Calculated properties

With DFT (PBEsol), we obtain for Ge3Si3N8 (P-6) a G_VRH of 97.80 GPa, an isotropic Young's modulus in the Voigt–Reuss–Hill (VRH) scheme of 254.0 GPa, an elastic modulus C11 of 343.3 GPa, an elastic modulus C12 of 168.1 GPa and an elastic modulus C13 of 100.7 GPa.
With DFT (r2SCAN), we obtain for TiNi (P31m) (under uniaxial strain of -2% in the [0001] direction) a total magnetic moment per atom of 0.20 μB/atom.
With HSE12s, we obtain for InHfSc2 (P4/mmm) a softest optical mode frequency at q = 0 (negative if unstable) of 98.69 cm^-1.
With HLE16, we obtain for ZnCd2SSe2 (Cmc2_1) a harmonic average of the effective mass of holes over crystal directions of 0.514 m0.
With hybrid DFT (HSE06), we obtain for TaNi2Mo8 (C2/m) a formation energy of 0.18 eV/atom.
Calculations on Mg2Pd2Ga (Immm) with DFT (PBEsol) yield a formation energy of -0.62 eV/atom.
Calculations on SiSe3 (P2_1/m) with SevenNet-l3i5 (machine-learned potential) (remark: doubtful: it includes the strain energy of another functional's geometry) yield a formation energy of -0.13 eV/atom.
With hybrid DFT (HSE06), we obtain for Al2AgNi (Fm-3m) a V/N of 13.9 A^3/atom.
Calculations on TlHgAsSe (R3m) with DFT (PBEsol) yield a softest optical mode frequency at q = 0 (negative if unstable) of 23.64 cm^-1.
With DFT (LDA), we obtain for FeCoNi2B4 (Pm) (+3% uniaxial strain along [100]) a N(E) within ~0.2 eV of E_F of 0.466 states/eV per atom.
Calculations on NiCaSi2 (P6_3/mmc) (under uniaxial strain of +2% in the [0001] direction) with hybrid DFT (HSE06) yield a N(E) within ~0.2 eV of E_F of 0.248 states/eV per atom, a strain energy per atom of 1.879 meV/atom and a uniaxial stress σ (positive in tension) of 1.969 GPa.
With DD-PBE0, we obtain for YScO3 (Pnma) (+1% uniaxial strain along [100]) a calculated minimum vertical band gap of 6.585 eV and a median optical excitation energy of 10.56 eV.